Calculated properties

| crystal | space group | case | functional | remark | net magnetic moment μ [μB/atom] |
|---|---|---|---|---|---|
| PtNi3O6 | R3, no. 146 | +2% equibiaxial strain in (0001) | MVS | - | 0.00 |
| L12 CrPd3 | - | - | WC | - | 0.00 |
| FeGa | Pm-3m, no. 221 | - | r2SCAN+SOC | - | 1.12 |
| W3CrSi2C6 | P3m1 | - | HSE | - | 0.21 |
| CoNi5 | P-62m, no. 189 | - | r²SCAN | - | 0.91 |
| CoAg2SnSe4 | I-4 | - | LDA | not the ground state | 0.32 |
| YFe2GeSi | I4mm, no. 107 | - | rMS-RPBEl | - | 0.36 |
| Ca2VNi2 | C2/m | - | LDA | - | 0.00 |